{"compound": "BiMnPaO6", "space_group": "P312", "method": "r²SCAN+U", "mean Bader charge (Bi) [e]": 1.99, "mean Bader charge (Mn) [e]": 2.00, "mean Bader charge (Pa) [e]": 3.00, "mean Bader charge (O) [e]": -1.16}
{"compound": "Sr₂PtBr₈", "space_group": "No. 12", "method": "r²SCAN+rVV10", "mean Bader charge (Sr) [e]": 1.61, "mean Bader charge (Pt) [e]": 0.65, "mean Bader charge (Br) [e]": -0.48}
{"compound": "CaNi₄Sn", "space_group": "No. 216", "method": "r2SCAN meta-GGA", "mean Bader charge (Ca) [e]": 1.25, "mean Bader charge (Ni) [e]": -0.36, "mean Bader charge (Sn) [e]": 0.18}
{"compound": "C8H24Br3N4O4Pd", "space_group": "C2", "method": "r²SCAN+rVV10", "mean Bader charge (N) [e]": -1.07, "mean Bader charge (H) [e]": 0.27, "mean Bader charge (Pd) [e]": 0.93, "mean Bader charge (C) [e]": 0.41, "mean Bader charge (O) [e]": -1.16, "mean Bader charge (Br) [e]": -0.62}
{"compound": "PaPo₂", "space_group": "No. 71", "method": "r²SCAN+rVV10", "mean Bader charge (Pa) [e]": 1.59, "mean Bader charge (Po) [e]": -0.80}
{"compound": "Cs₂SeBr₄Cl₂", "space_group": "No. 139", "method": "r²SCAN+rVV10", "mean Bader charge (Cs) [e]": 0.86, "mean Bader charge (Se) [e]": 1.00, "mean Bader charge (Br) [e]": -0.42, "mean Bader charge (Cl) [e]": -0.52}
{"compound": "La₂GdMg₃Rh₂Pt", "space_group": "No. 38", "method": "r2SCAN meta-GGA", "mean Bader charge (La) [e]": 1.26, "mean Bader charge (Gd) [e]": 1.40, "mean Bader charge (Mg) [e]": 1.38, "mean Bader charge (Rh) [e]": -2.34, "mean Bader charge (Pt) [e]": -3.36}
{"compound": "Rb₃TeF₇", "space_group": "No. 127", "method": "r2SCAN meta-GGA", "mean Bader charge (Rb) [e]": 0.91, "mean Bader charge (Te) [e]": 2.72, "mean Bader charge (F) [e]": -0.78}
{"compound": "C14H32N2O8P2", "space_group": "P-1", "method": "r²SCAN+rVV10", "mean Bader charge (C) [e]": 0.58, "mean Bader charge (H) [e]": 0.02, "mean Bader charge (P) [e]": 1.49, "mean Bader charge (O) [e]": -1.16, "mean Bader charge (N) [e]": -1.33}
{"compound": "Ag₃Au₁₂Al", "space_group": "No. 123", "method": "r2SCAN meta-GGA", "mean Bader charge (Ag) [e]": 0.29, "mean Bader charge (Au) [e]": -0.22, "mean Bader charge (Al) [e]": 1.72}
{"compound": "Ca₂Ga₂Al₅", "space_group": "No. 123", "method": "r2SCAN meta-GGA", "mean Bader charge (Ca) [e]": 1.27, "mean Bader charge (Ga) [e]": -1.65, "mean Bader charge (Al) [e]": 0.15}
{"compound": "BaSr₂Ti₂O₇", "space_group": "No. 139", "method": "r2SCAN meta-GGA", "mean Bader charge (Ba) [e]": 1.57, "mean Bader charge (Sr) [e]": 1.60, "mean Bader charge (Ti) [e]": 2.31, "mean Bader charge (O) [e]": -1.34}
{"compound": "Mg₂InGa₃", "space_group": "No. 15", "method": "r2SCAN meta-GGA", "mean Bader charge (Mg) [e]": 1.50, "mean Bader charge (In) [e]": -0.93, "mean Bader charge (Ga) [e]": -0.69}
{"compound": "Cs₂CeAg₂Se₄", "space_group": "No. 12", "method": "r²SCAN+rVV10", "mean Bader charge (Cs) [e]": 0.77, "mean Bader charge (Ag) [e]": 0.23, "mean Bader charge (Ce) [e]": 1.85, "mean Bader charge (Se) [e]": -0.96}
{"compound": "K₂Pb(SeO₃)₂", "space_group": "No. 166", "method": "r2SCAN meta-GGA", "mean Bader charge (K) [e]": 0.89, "mean Bader charge (Pb) [e]": 1.43, "mean Bader charge (Se) [e]": 1.94, "mean Bader charge (O) [e]": -1.18}
{"compound": "Ba₄Mg₃Zn", "space_group": "No. 123", "method": "r2SCAN meta-GGA", "mean Bader charge (Ba) [e]": 0.93, "mean Bader charge (Mg) [e]": -0.85, "mean Bader charge (Zn) [e]": -1.17}
{"compound": "Y6AsN2S2", "space_group": "C2/m", "method": "r2SCAN meta-GGA", "mean Bader charge (Y) [e]": 1.55, "mean Bader charge (As) [e]": -1.94, "mean Bader charge (N) [e]": -2.07, "mean Bader charge (S) [e]": -1.62}
{"compound": "K₃Ac₂NpSe₆", "space_group": "No. 12", "method": "r²SCAN+rVV10", "mean Bader charge (K) [e]": 0.80, "mean Bader charge (Ac) [e]": 1.99, "mean Bader charge (Np) [e]": 1.82, "mean Bader charge (Se) [e]": -1.37}
{"compound": "MnTi₂NbO₈", "space_group": "No. 65", "method": "r²SCAN+U", "mean Bader charge (Mn) [e]": 1.90, "mean Bader charge (Ti) [e]": 2.40, "mean Bader charge (Nb) [e]": 2.91, "mean Bader charge (O) [e]": -1.20}
{"compound": "Sr2MnGe2O7", "space_group": "P-421m", "method": "r²SCAN+U", "mean Bader charge (Sr) [e]": 1.68, "mean Bader charge (Mn) [e]": 1.49, "mean Bader charge (Ge) [e]": 2.39, "mean Bader charge (O) [e]": -1.37}
{"compound": "EuAgMo2O8", "space_group": "I-4", "method": "r2SCAN meta-GGA", "mean Bader charge (Ag) [e]": 0.86, "mean Bader charge (Eu) [e]": 2.18, "mean Bader charge (Mo) [e]": 2.75, "mean Bader charge (O) [e]": -1.07}
{"compound": "Zr₄AlSi", "space_group": "No. 124", "method": "r2SCAN meta-GGA", "mean Bader charge (Zr) [e]": 0.76, "mean Bader charge (Al) [e]": -1.32, "mean Bader charge (Si) [e]": -1.72}
{"compound": "C₁₀H₈Cl₄CuN₂", "space_group": "No. 2", "method": "r²SCAN+rVV10", "mean Bader charge (N) [e]": -1.30, "mean Bader charge (H) [e]": 0.11, "mean Bader charge (Cu) [e]": 1.05, "mean Bader charge (C) [e]": 0.23, "mean Bader charge (Cl) [e]": -0.42}
{"compound": "Mn₅Ir", "space_group": "No. 38", "method": "r2SCAN meta-GGA", "mean Bader charge (Mn) [e]": 0.33, "mean Bader charge (Ir) [e]": -1.66}
{"compound": "Sr2CuMnO3S", "space_group": "P4/nmm", "method": "r2SCAN meta-GGA", "mean Bader charge (Sr) [e]": 1.56, "mean Bader charge (Cu) [e]": 0.43, "mean Bader charge (Mn) [e]": 1.69, "mean Bader charge (O) [e]": -1.36, "mean Bader charge (S) [e]": -1.18}
{"compound": "La₅AuSi₂", "space_group": "No. 140", "method": "r2SCAN meta-GGA", "mean Bader charge (La) [e]": 1.07, "mean Bader charge (Au) [e]": -2.14, "mean Bader charge (Si) [e]": -1.62}
{"compound": "YRhZn", "space_group": "Cmcm", "method": "r2SCAN meta-GGA", "mean Bader charge (Y) [e]": 1.62, "mean Bader charge (Rh) [e]": -1.51, "mean Bader charge (Zn) [e]": -0.11}
{"compound": "Mn₃Fe₂O₈", "space_group": "No. 31", "method": "r²SCAN+U", "mean Bader charge (Mn) [e]": 1.91, "mean Bader charge (Fe) [e]": 1.84, "mean Bader charge (O) [e]": -1.18}
{"compound": "Tl₂Mn₃Te₆", "space_group": "No. 12", "method": "r²SCAN+rVV10", "mean Bader charge (Tl) [e]": 0.43, "mean Bader charge (Mn) [e]": 0.94, "mean Bader charge (Te) [e]": -0.61}
{"compound": "Pd2Au2Zn", "space_group": "C2/m", "method": "r2SCAN meta-GGA", "mean Bader charge (Pd) [e]": -0.09, "mean Bader charge (Au) [e]": -0.24, "mean Bader charge (Zn) [e]": 0.65}
{"compound": "Nb₃W(PO₄)₆", "space_group": "No. 146", "method": "r²SCAN+U", "mean Bader charge (Nb) [e]": 3.03, "mean Bader charge (W) [e]": 2.27, "mean Bader charge (P) [e]": 3.92, "mean Bader charge (O) [e]": -1.45}
{"compound": "CaYAgTe₂S", "space_group": "No. 63", "method": "r²SCAN+rVV10", "mean Bader charge (Ag) [e]": 0.08, "mean Bader charge (Ca) [e]": 1.52, "mean Bader charge (Y) [e]": 1.90, "mean Bader charge (Te) [e]": -1.12, "mean Bader charge (S) [e]": -1.25}